{"formula": "CsTlClI", "sg": "P4mm, #99", "case": "neutral Cs-on-Tl antisite (Cs_Tl), relative to the pure elements, supercell of 32 atoms", "xc": "PBEsol", "formation energy E_f [eV]": -1.8}
{"formula": "ordered Zr0.5Ti0.5N", "sg": "R-3m, #166", "case": "neutral Zr-on-Ti antisite (Zr_Ti), relative to the pure elements, supercell of 28 atoms", "xc": "r2SCAN", "formation energy E_f [eV]": 0.1}
{"formula": "ordered In0.75Ga0.25Se0.75S0.25", "sg": "P3m1, #156", "case": "neutral S-on-Se antisite (S_Se) (site 3 of 3), relative to the pure elements, supercell of 32 atoms", "xc": "PBEsol+D3(BJ)", "remark": "doubtful: it includes the strain energy of another functional's geometry", "formation energy E_f [eV]": -0.4}
{"formula": "InScZnO4", "sg": "R3m, #160", "case": "neutral In-on-Zn antisite (In_Zn), relative to the pure elements, supercell of 49 atoms", "xc": "r2SCAN+D3(BJ)", "formation energy E_f [eV]": 0.8}
{"formula": "Ta2O5", "sg": "Cmmm", "case": "neutral Ta interstitial, 28-atom cell, Ta-rich", "xc": "PBE", "remark": "doubtful: it includes the strain energy of another functional's geometry", "formation energy E_f [eV]": 2.7}
{"formula": "NbSnS3Se", "sg": "P3m1, #156", "case": "neutral S vacancy (V_S) (site 1 of 3), relative to the pure elements, supercell of 24 atoms", "xc": "PBE+D3(BJ)", "formation energy E_f [eV]": 1.8}
{"formula": "β-zirconium nitride iodide", "case": "neutral N vacancy (V_N), relative to the pure elements, supercell of 24 atoms", "xc": "r2SCAN+D3(BJ)", "formation energy E_f [eV]": 3.5}
{"formula": "silicon carbide (SiC)", "sg": "Cm, #8", "case": "neutral Si vacancy (V_Si) (site 5 of 5), Si-rich environment, 30 atoms per supercell", "xc": "LDA", "remark": "doubtful: it includes the strain energy of another functional's geometry", "formation energy E_f [eV]": 1.4}
{"formula": "bismuth arsenide (BiAs)", "sg": "R3m, #160", "case": "neutral B at an interstitial site (B_i), As-rich environment, 32 atoms per supercell", "xc": "PET-MAD-S 1.6 (machine-learned potential)", "formation energy E_f [eV]": 2.7}
{"formula": "Pt2S2SeTe", "sg": "P3m1", "case": "neutral Pt interstitial, 24-atom cell, from the pure elements", "xc": "r2SCAN+rVV10", "remark": "doubtful: it includes the strain energy of another functional's geometry", "formation energy E_f [eV]": 2.0}
{"formula": "ordered Mg0.75Zn0.25O", "sg": "Pmm2, #25", "case": "neutral Cu at an interstitial site (Cu_i), +0.75% equibiaxial strain in (010) ∥ {0001}_hex, supercell size: 32 atoms, pure elemental reservoirs", "xc": "PBEsol", "formation energy E_f [eV]": 4.3}
{"formula": "Be2YTaSi2", "sg": "P-3m1, #164", "case": "neutral Be self-interstitial (Be_i), relative to the pure elements, supercell of 24 atoms", "xc": "PET-MAD-S 1.6 (machine-learned potential)", "formation energy E_f [eV]": 1.7}
{"formula": "GeSi2N4", "sg": "Pm, #6", "case": "neutral N vacancy (V_N) (site 1 of 8), relative to the pure elements, supercell of 28 atoms", "xc": "revPBE+D3(BJ)", "remark": "doubtful: it includes the strain energy of another functional's geometry", "formation energy E_f [eV]": 4.9}
{"formula": "ordered Al0.25In0.75N", "sg": "P-43m, #215", "case": "neutral O at an interstitial site (O_i), relative to the pure elements, supercell of 32 atoms", "xc": "r2SCAN+rVV10", "formation energy E_f [eV]": 0.5}
{"formula": "CsO2", "sg": "I4/mmm", "case": "neutral O vacancy, under -2% of biaxial strain in the (001) plane, 24-atom cell, Cs-rich", "xc": "LDA", "remark": "doubtful: it includes the strain energy of another functional's geometry", "formation energy E_f [eV]": 0.6}
{"formula": "ordered W0.5Mo0.5Se2", "sg": "P-6m2, #187", "case": "neutral Mo vacancy (V_Mo), relative to the pure elements, supercell of 24 atoms", "xc": "PBE+D3(BJ)", "formation energy E_f [eV]": 5.3}
{"formula": "GeSi5", "sg": "P3m1, #156", "case": "neutral Si vacancy (V_Si) (site 4 of 5), Ge-rich environment, 24 atoms per supercell", "xc": "PBEsol", "formation energy E_f [eV]": 3.1}
{"formula": "2H-MoS2", "sg": "P63/mmc", "case": "neutral S-on-Mo antisite, under +1% of biaxial strain in the (0001) plane, 24-atom cell, Mo-rich", "xc": "PBE+D3(BJ)", "formation energy E_f [eV]": 7.2}
{"formula": "Ru2Pt", "sg": "Immm", "case": "neutral Pt-on-Ru antisite, 27-atom cell, Pt-rich", "xc": "PBE", "formation energy E_f [eV]": -0.1}
{"formula": "HfSnO4", "sg": "F-43m, #216", "case": "neutral Hf vacancy (V_Hf), relative to the pure elements, supercell of 24 atoms", "xc": "MACE-MPA-0 (machine-learned potential)", "formation energy E_f [eV]": 17.2}
{"formula": "PbSb2O6", "sg": "P-31m", "case": "neutral O vacancy, 27-atom cell, from the pure elements", "xc": "r2SCAN", "formation energy E_f [eV]": 3.7}
{"formula": "sodium bromide (NaBr)", "sg": "R-3m, #166", "case": "neutral Na vacancy (V_Na), +1.5% biaxial (111) strain, 32-atom supercell, Br-rich conditions", "xc": "PBE", "formation energy E_f [eV]": 1.0}
{"formula": "TiTaNbC3", "sg": "P2/m", "case": "neutral Nb-on-Ta antisite, 24-atom cell, from the pure elements", "xc": "optB88-vdW", "remark": "doubtful: it includes the strain energy of another functional's geometry", "formation energy E_f [eV]": 0.2}
{"formula": "ordered Hf0.75Zr0.25S1.25Se0.75", "sg": "Pm, #6", "case": "neutral Se vacancy (V_Se) (site 3 of 3), relative to the pure elements, supercell of 36 atoms", "xc": "PET-OMat-S+D3(BJ) (machine-learned potential)", "formation energy E_f [eV]": 2.9}
{"formula": "Li2NbBiO6", "sg": "R-3, #148", "case": "neutral Nb vacancy (V_Nb), relative to the pure elements, supercell of 40 atoms", "xc": "PBEsol", "formation energy E_f [eV]": 17.8}
{"formula": "BiSb7", "sg": "R3m, #160", "case": "neutral Bi-on-Sb antisite (Bi_Sb) (site 3 of 3), Sb-rich environment, 32 atoms per supercell", "xc": "PBE", "formation energy E_f [eV]": 0.0}
{"formula": "GeSb2Se4", "sg": "R-3m, #166", "case": "neutral Ge vacancy (V_Ge), relative to the pure elements, supercell of 28 atoms", "xc": "LDA", "remark": "doubtful", "formation energy E_f [eV]": 1.1}
{"formula": "TiTa3Nb2N6", "sg": "Pm, #6", "case": "neutral Ta vacancy (V_Ta) (site 3 of 3), relative to the pure elements, supercell of 24 atoms", "xc": "PBEsol", "formation energy E_f [eV]": 1.9}
{"formula": "AgAl3", "sg": "Cmmm, #65", "case": "neutral Al vacancy (V_Al) (next to 2 Ag and 10 Al), Ag-rich environment, 32 atoms per supercell", "xc": "PBE", "remark": "doubtful: it includes the strain energy of another functional's geometry", "formation energy E_f [eV]": 0.5}
{"formula": "Bi5SbSeTe8", "case": "neutral Se-on-Te antisite (Se_Te) (site 2 of 8) in a sheet, relative to the pure elements, supercell of 30 atoms", "xc": "r2SCAN+D4", "remark": "doubtful: it includes the strain energy of another functional's geometry", "formation energy E_f [eV]": -0.1}
{"formula": "AuInO2", "sg": "R-3m, #166", "case": "neutral Au-on-In antisite (Au_In), relative to the pure elements, supercell of 28 atoms", "xc": "r2SCAN", "formation energy E_f [eV]": 5.6}
{"formula": "monoclinic hafnium oxide", "sg": "P21/c, #14", "case": "neutral Cu at an interstitial site (Cu_i), O-rich environment, 24 atoms per supercell", "xc": "AM05", "remark": "doubtful: it includes the strain energy of another functional's geometry", "formation energy E_f [eV]": 4.6}